Computed values

Crystal  Case  Theory  Remark  Result
B2S2Te  sheet  DFT (LDA)  -  density of states within about 0.2 eV of the Fermi level 0.321 states/eV per atom
titanium selenide (TiSe₂)  2D form, bilayer, parallel stacking, Se over Se  DFT-PBE  -  density of states within about 0.2 eV of the Fermi level 0.289 states/eV per atom
vanadium telluride (VTe₂)  2D form, 2L, θ = 180°, Te-over-hollow registry  DFT-PBE  doubtful  density of states within about 0.2 eV of the Fermi level 0.245 states/eV per atom; spin polarisation near the Fermi level -32.24 %
CuAl2S4  sheet, two layers, parallel, S over S  PBEsol+D3(BJ)  -  density of states within about 0.2 eV of the Fermi level 0.300 states/eV per atom; binding energy of the two layers 0.693 J/m²
NbNBr  2D form, 2L, θ = 180°, Br atop Br  PBE+D3(BJ)  -  density of states within about 0.2 eV of the Fermi level 1.260 states/eV per atom; binding energy of the two layers 0.479 J/m²
Al₂GeI₂  2D form, 2L, θ = 180°, I atop I  LDA (VWN)  -  density of states within about 0.2 eV of the Fermi level 0.219 states/eV per atom
PbTl₂GeTe₂  2D form, 180°-twisted bilayer, Te-on-Pb stacking  optB88-vdW  -  density of states within about 0.2 eV of the Fermi level 0.129 states/eV per atom; binding energy of the two layers 0.332 J/m²
CdSiSeTe2  sheet, two layers, turned 180°, Te over Se  DFT (LDA)  doubtful  density of states within about 0.2 eV of the Fermi level 0.390 states/eV per atom
tantalum sulfide (TaS₂)  2D form, bilayer, 0° twist, S at the hollow site  optB88-vdW  -  density of states within about 0.2 eV of the Fermi level 0.795 states/eV per atom; binding energy of the two layers 0.483 J/m²
NbSe2  sheet, two layers, turned 180°, Se over Nb  DFT-PBE  -  density of states within about 0.2 eV of the Fermi level 0.887 states/eV per atom
VTeSe  2D form, bilayer, 0° twist, Se at the hollow site  vdW-DF  doubtful  density of states within about 0.2 eV of the Fermi level 0.281 states/eV per atom; spin polarisation near the Fermi level -28.27 %
SiTe₂  2D form, 2L, θ = 180°, Te atop Te  PBE+D3(BJ)  -  density of states within about 0.2 eV of the Fermi level 0.454 states/eV per atom; binding energy of the two layers 0.263 J/m²
zirconium telluride (ZrTe₂)  2D form, 2L, θ = 180°, Te atop Te  rev-vdW-DF2  -  density of states within about 0.2 eV of the Fermi level 0.301 states/eV per atom
MgSiS₃  2D form  rev-vdW-DF2  -  density of states within about 0.2 eV of the Fermi level 0.331 states/eV per atom
B₂CTe  2D form, parallel bilayer, B-on-Te stacking  DFT-PBEsol  -  density of states within about 0.2 eV of the Fermi level 0.247 states/eV per atom
TiSeTe  sheet, two layers, parallel, Se over Ti  PBE+D3(BJ)  -  density of states within about 0.2 eV of the Fermi level 0.437 states/eV per atom; binding energy of the two layers 0.479 J/m²
TaSTe  2D form  DFT-r2SCAN  -  density of states within about 0.2 eV of the Fermi level 0.726 states/eV per atom
CoO2  sheet, two layers, parallel, O over Co  DFT (LDA)  -  density of states within about 0.2 eV of the Fermi level 0.876 states/eV per atom; spin polarisation near the Fermi level -51.83 %; largest spin moment on one atom 0.622 μB
Pt₂SeTe  2D form, parallel bilayer, Se-on-Te stacking  PBE+D3(BJ)  -  density of states within about 0.2 eV of the Fermi level 0.509 states/eV per atom; binding energy of the two layers 0.618 J/m²
NbS2  sheet, two layers, turned 180°, S over S  PBE+D3(BJ)  -  density of states within about 0.2 eV of the Fermi level 0.566 states/eV per atom; binding energy of the two layers 0.379 J/m²
tin telluride (SnTe₂)  2D form, bilayer, parallel stacking, Te over Te  DFT (LDA)  doubtful  density of states within about 0.2 eV of the Fermi level 0.521 states/eV per atom
VSSe  sheet, two layers, parallel, Se over Se  DFT (LDA)  -  density of states within about 0.2 eV of the Fermi level 0.726 states/eV per atom; spin polarisation near the Fermi level 0.91 %; largest spin moment on one atom 0.441 μB
HfSTe  2D form, parallel bilayer, S-on-Te stacking  PBE+D3(BJ)  -  density of states within about 0.2 eV of the Fermi level 0.323 states/eV per atom; binding energy of the two layers 0.276 J/m²
Ce₂TeI₂  2D form, parallel bilayer, I-on-Ce stacking  DFT-PBEsol  -  density of states within about 0.2 eV of the Fermi level 2.844 states/eV per atom; spin polarisation near the Fermi level 81.88 %; largest spin moment on one atom 1.027 μB